Computed values

vacuum-separated ZrO2 (100) slab containing 6 cation planes and constructed from the antipolar orthorhombic structure (space group Pbca), indexed on a 10.1 × 5.3 × 5.1 Å cell, with 2 HCl taken up on each face per 27 Å² cell | PBEsol on r2SCAN+rVV10 geometries (remark: not checked against measurements; sensitive to the arrangement of H) | magnitude of the difference between its faces' vacuum levels 0.00 eV
isolated slab with 6 metal-atom layers built from bulk P42/nmc HfO2 in the (110) orientation, indexed on a 3.6 × 3.6 × 5.2 Å cell, with 1 H2O taken up on each face per 26 Å² cell | r2SCAN on r2SCAN+rVV10 geometries (remark: not checked against measurements; it may have no barrier to the lower form; sensitive to the arrangement of H; only metastable) | magnitude of the difference between its faces' vacuum levels 0.03 eV
polar o-phase (Pca21) Hf0.5Zr0.5O2 (010) film with 2 layers of metal ions and vacuum on both sides, polar axis c, Hf and Zr in alternate planes, with 2 H2O taken up on each face per 27 Å² cell | r2SCAN+rVV10 (remark: not checked against measurements; sensitive to the arrangement of H) | magnitude of the difference between its faces' vacuum levels 0.00 eV